Computed values

With rSCAN, we obtain for a (010)-oriented surface of Ga$_{5}$P$_{3}$As$_{2}$ [Imm2, orthorhombic] (slab thickness = 9.8 Å) a conduction band minimum below the vacuum level of 4.2 eV. Calculations on a (100)-oriented surface of BaSbO$_{2}$Cl [Cmcm, orthorhombic] (slab thickness = 11.6 Å) with DFT-HSE06 yield a conduction band minimum below the vacuum level of 2.8 eV.